Simulation summary

an As dangling bond (backed by one As, one Ga and one In) with added O near the interface of Al2O3 on As-terminated In0.5Ga0.5As(001) (0.9 Å into the In0.5Ga0.5As from interface 1, the upper As-terminated (001) face of In0.5Ga0.5As against Al2O3) was studied in HSE06 (remark: one site in one model; the site was built around H, so may be tight; a lower structure may be missing; the passivant doesn't stay bonded at the defect; the defect moves or rebonds away from this site; not checked against measurements), where its energy cost of removing the bound O as a free atom with E_F at the conduction band edge of In₀.₅Ga₀.₅As equals 5.63 eV.